| Crystal | Space group | Functional | Result |
|---|---|---|---|
| LaIr2SnSb | P4/nmm | r²SCAN | unscreened free-carrier plasma energy ħω_p 3.37 eV; lowest of the three principal unscreened plasma energies 1.79 eV; lowest plasmon frequency 15.75 eV; solar absorptance of an opaque sample 48 %; daylight transmission at 10 nm thickness 30 %; energy width ΔE of the hyperbolic window 0.00 eV |
| Ba2PdIn3 | Cm | r²SCAN | unscreened free-carrier plasma energy ħω_p 2.62 eV; lowest of the three principal unscreened plasma energies 1.73 eV; lowest plasmon frequency 9.90 eV; plasmonic FOM (−Re ε/Im ε) at 633 nm 0.18; solar absorptance of an opaque sample 43 %; daylight transmission at 10 nm thickness 32 % |
| Sr2Sc2Bi2P | I4/mmm | r²SCAN+rVV10 | unscreened free-carrier plasma energy ħω_p 2.15 eV; lowest of the three principal unscreened plasma energies 0.99 eV; lowest plasmon frequency 13.07 eV; solar absorptance of an opaque sample 62 %; daylight transmission at 10 nm thickness 36 %; energy width ΔE of the hyperbolic window 0.00 eV |
| Y2In2Ga | C2/m | r²SCAN | unscreened free-carrier plasma energy ħω_p 3.05 eV; lowest of the three principal unscreened plasma energies 2.82 eV; lowest plasmon frequency 12.83 eV; solar absorptance of an opaque sample 46 %; daylight transmission at 10 nm thickness 25 %; energy width ΔE of the hyperbolic window 0.00 eV |